First-principles data

With r2SCAN, we obtain for praseodymium dititanate (#4) an electron occupation of the 5d subshell per praseodymium atom of 1.2, an occupied Pr 5d band centre relative to the VBM of -2.53 eV, an electron occupation of the 3d subshell per titanium atom of 2.0, an occupied Ti 3d band centre relative to the VBM of -2.82 eV, an electron occupation of the 2p subshell per oxygen atom of 4.9 and an occupied O 2p band centre relative to the VBM of -1.91 eV. With r2SCAN+rVV10, we obtain for Cs₂NaLuAt₆ (#225) an electron occupation of the 5p subshell per cesium atom of 6.0, an occupied Cs 5p band centre relative to the VBM of -8.00 eV, an electron occupation of the 5d subshell per lutetium atom of 1.9, an occupied Lu 5d band centre relative to the VBM of -2.62 eV, an electron occupation of the 4f subshell per lutetium atom of 14 and an occupied Lu 4f band centre relative to the VBM of -4.76 eV. Calculations on Zr3CoNi (C2/m) with r2SCAN yield an electron occupation of the 4d subshell per zirconium atom of 3.1, a mean energy of the filled zirconium 4d states measured from the Fermi level of -1.99 eV, an electron occupation of the 3d subshell per cobalt atom of 7.9, a mean energy of the filled cobalt 3d states measured from the Fermi level of -2.08 eV, an electron occupation of the 3d subshell per nickel atom of 8.8 and a mean energy of the filled nickel 3d states measured from the Fermi level of -2.47 eV. Calculations on HgCrPoO6 (C2/c) with r2SCAN yield an electron occupation of the 2p subshell per oxygen atom of 4.8 and an occupied O 2p band centre relative to the VBM of -3.18 eV. Calculations on Ni2GaAl (Fm-3m) with r2SCAN yield an electron occupation of the 3p subshell per aluminum atom of 2.3 and a mean energy of the filled aluminum 3p states measured from the Fermi level of -4.81 eV. With r2SCAN, we obtain for Mg2Rh2In3 (C2/m) an electron occupation of the 4d subshell per rhodium atom of 8.7, a mean energy of the filled rhodium 4d states measured from the Fermi level of -2.13 eV, an electron occupation of the 5s subshell per indium atom of 1.2, a mean energy of the filled indium 5s states measured from the Fermi level of -5.94 eV, an electron occupation of the 5p subshell per indium atom of 2.3 and a mean energy of the filled indium 5p states measured from the Fermi level of -3.17 eV. With r2SCAN, we obtain for LaYPd₄Sn₂ (#166) an electron occupation of the 4d subshell per palladium atom of 9.3, a mean energy of the filled palladium 4d states measured from the Fermi level of -3.25 eV, an electron occupation of the 5s subshell per tin atom of 1.3, a mean energy of the filled tin 5s states measured from the Fermi level of -7.94 eV, an electron occupation of the 5p subshell per tin atom of 2.9 and a mean energy of the filled tin 5p states measured from the Fermi level of -2.97 eV. Calculations on C₁₈H₁₈N₄O₁₀S₂ (#2) with r2SCAN+rVV10 yield an electron occupation of the 2p subshell per nitrogen atom of 2.9, an occupied N 2p band centre relative to the VBM of -7.28 eV, an electron occupation of the 3p subshell per sulfur atom of 1.4 and an occupied S 3p band centre relative to the VBM of -6.01 eV. Calculations on MnFe₃Sb₂(PO₄)₆ (#1) with r2SCAN+U yield an electron occupation of the 5p subshell per antimony atom of 1.3, an occupied Sb 5p band centre relative to the VBM of -4.32 eV, an electron occupation of the 3p subshell per phosphorus atom of 1.0, an occupied P 3p band centre relative to the VBM of -5.29 eV, an electron occupation of the 2p subshell per oxygen atom of 5.1 and an occupied O 2p band centre relative to the VBM of -3.16 eV. Calculations on Rb₂NaIrH₆ (#225) with r2SCAN yield an electron occupation of the 4p subshell per rubidium atom of 6.0, an occupied Rb 4p band centre relative to the VBM of -9.95 eV, an electron occupation of the 5d subshell per iridium atom of 8.1, an occupied Ir 5d band centre relative to the VBM of -0.94 eV, an electron occupation of the 1s subshell per hydrogen atom of 1.3 and an occupied H 1s band centre relative to the VBM of -2.35 eV. With r2SCAN, we obtain for PuReB₂ (#62) an electron occupation of the 2p subshell per boron atom of 2.3 and a mean energy of the filled boron 2p states measured from the Fermi level of -4.20 eV. Calculations on Ba₂Rh₃PdSn₄ (#115) with r2SCAN yield an electron occupation of the 5p subshell per barium atom of 6.0, a mean energy of the filled barium 5p states measured from the Fermi level of -13.34 eV, an electron occupation of the 4d subshell per rhodium atom of 8.6, a mean energy of the filled rhodium 4d states measured from the Fermi level of -2.10 eV, an electron occupation of the 4d subshell per palladium atom of 9.4 and a mean energy of the filled palladium 4d states measured from the Fermi level of -3.24 eV. With r2SCAN, we obtain for La₃RhPdPtSn₃ (#174) an electron occupation of the 5p subshell per tin atom of 2.7 and a mean energy of the filled tin 5p states measured from the Fermi level of -2.50 eV. With r2SCAN, we obtain for La₂Mg₄CuAg (#38) an electron occupation of the 4d subshell per silver atom of 9.8 and a mean energy of the filled silver 4d states measured from the Fermi level of -5.57 eV. With r2SCAN+U, we obtain for SrCaCu2O4 (I4/mmm) an electron occupation of the 3d subshell per copper atom of 9.2, an occupied Cu 3d band centre relative to the VBM of -4.08 eV, an electron occupation of the 2p subshell per oxygen atom of 5.3 and an occupied O 2p band centre relative to the VBM of -2.42 eV. With r2SCAN, we obtain for YFe₄Si (#65) an electron occupation of the 4d subshell per yttrium atom of 2.3, a mean energy of the filled yttrium 4d states measured from the Fermi level of -2.55 eV, an electron occupation of the 3d subshell per iron atom of 6.8, a mean energy of the filled iron 3d states measured from the Fermi level of -2.52 eV, an electron occupation of the 3p subshell per silicon atom of 3.3 and a mean energy of the filled silicon 3p states measured from the Fermi level of -3.80 eV. With r2SCAN, we obtain for CaNbRu (#129) an electron occupation of the 4d subshell per niobium atom of 4.3, a mean energy of the filled niobium 4d states measured from the Fermi level of -2.48 eV, an electron occupation of the 4d subshell per ruthenium atom of 7.5 and a mean energy of the filled ruthenium 4d states measured from the Fermi level of -2.51 eV. With r2SCAN, we obtain for Mg₃Ir₃Si₈ (#216) an electron occupation of the 5d subshell per iridium atom of 8.2, a mean energy of the filled iridium 5d states measured from the Fermi level of -3.57 eV, an electron occupation of the 3p subshell per silicon atom of 2.9 and a mean energy of the filled silicon 3p states measured from the Fermi level of -4.03 eV. Calculations on La₄SiPBr₂ (#10) with r2SCAN+rVV10 yield an electron occupation of the 5d subshell per lanthanum atom of 2.1, a mean energy of the filled lanthanum 5d states measured from the Fermi level of -2.42 eV, an electron occupation of the 4f subshell per lanthanum atom of 0.2, a mean energy of the filled lanthanum 4f states measured from the Fermi level of -2.10 eV, an electron occupation of the 3p subshell per silicon atom of 2.9 and a mean energy of the filled silicon 3p states measured from the Fermi level of -1.63 eV. Calculations on Zr₂Au₂Zn₁₅ (#166) with r2SCAN yield an electron occupation of the 4d subshell per zirconium atom of 3.7, a mean energy of the filled zirconium 4d states measured from the Fermi level of -1.91 eV, an electron occupation of the 5d subshell per gold atom of 9.7, a mean energy of the filled gold 5d states measured from the Fermi level of -5.15 eV, an electron occupation of the 3d subshell per zinc atom of 10 and a mean energy of the filled zinc 3d states measured from the Fermi level of -7.86 eV. Calculations on Bi₂NiRuO₈ (#65) with r2SCAN+U yield an electron occupation of the 4d subshell per ruthenium atom of 5.7, an occupied Ru 4d band centre relative to the VBM of -3.75 eV, an electron occupation of the 2p subshell per oxygen atom of 4.9 and an occupied O 2p band centre relative to the VBM of -3.65 eV. Calculations on CrAmO₆ (#5) with r2SCAN+rVV10 yield an electron occupation of the 2p subshell per oxygen atom of 4.4 and an occupied O 2p band centre relative to the VBM of -2.57 eV. With r2SCAN, we obtain for LaPd₃Si (#74) an electron occupation of the 3p subshell per silicon atom of 3.0 and a mean energy of the filled silicon 3p states measured from the Fermi level of -3.43 eV. With r2SCAN+rVV10, we obtain for InPTe₄ (#112) an electron occupation of the 5s subshell per tellurium atom of 1.8, an occupied Te 5s band centre relative to the VBM of -10.40 eV, an electron occupation of the 5p subshell per tellurium atom of 4.2 and an occupied Te 5p band centre relative to the VBM of -2.05 eV.